Simulation summary

optPBE-vdW run on Mn8Ga3Ge (Amm2, orthorhombic) (remark: doubtful: it includes the strain energy of another functional's geometry) finished: formation enthalpy = 0.14 eV/atom
PET-OMat-S (machine-learned potential) run on BaMgAg2In2 (P-3m1) finished: formation enthalpy = -0.30 eV/atom
LDA run on cesium magnesium iodide (CsMgI3) (P63/mmc, hexagonal) (remark: doubtful: it includes the strain energy of another functional's geometry) finished: formation enthalpy = -1.60 eV/atom
r²SCAN run on Sr3CoRh2Ir3Ge6 (F222) finished: formation enthalpy = -0.72 eV/atom
LDA run on Pb3SrO4 (Cmmm, orthorhombic) finished: formation enthalpy = -1.73 eV/atom
r²SCAN run on BaZn2SiGeO7 (P21/m, monoclinic) finished: formation enthalpy = -2.40 eV/atom
vdW-DF2 run on WMo2Ga (P42/mmc, tetragonal) finished: formation enthalpy = 0.04 eV/atom
GGA-PBEsol run on ordered Ba0.75Ca0.25O (Pm-3m, cubic) finished: formation enthalpy = -2.59 eV/atom